## ScHfN₂ (space group #166), (11-20) facet, d_slab = 7.9 Å
DFT-HSE06 results
work function φ: 2.46 eV

## CdSn₃Se₄ (space group #123), (110) facet, d_slab = 14.7 Å
optPBE-vdW results
mean density of states in a window of roughly ±0.2 eV centred on EF: 0.060 states/eV per atom

## YPd2Sn2 (space group P4/nmm)
DFT-HSE06 results
remark: doubtful: it includes the strain energy of another functional's geometry
enthalpy of formation: -0.87 eV/atom

## ordered HfSe₀.₅S₁.₅ (space group #6)
HSE06+D3(BJ) results
volume per atom: 22.2 A^3/atom